pre-reaction complex of the gas-phase protolysis MoOCl3 + HCOOH → MoO(HCOO)Cl2 + HCl, multiplicity = 2 by PW6B95-D3(BJ)//ωB97X-D3(BJ) (remark: not checked against measurements) -> enthalpy change from the free reactants at 298 K -82.9 kJ mol⁻¹